## low-density non-crystalline InGaZnO4 (mass density 4.75 g/cm³), Ga atom (neighbours O at 1.81, 1.84 and 1.87 Å; H at 1.63 Å; nearest metal Zn at 3.03 Å; 1.63 Å from the defect) at an O vacancy holding one H (charge +1; as H on metal; the missing O was bonded to 2 In and 1 Ga; nearest metals Ga at 1.8 Å, In at 2.3 Å, In at 2.7 Å, Zn at 3.2 Å and In at 3.5 Å)
LAK ΔSCF on r2SCAN geometries results
remark: not checked against measurements; a learned potential made the glass; without the cell's charged background, about 0.2 eV higher per unit of positive charge
core-electron binding energy shift ΔCEBE of Ga 2p from the Ga mean in the defect-free film: 0.48 eV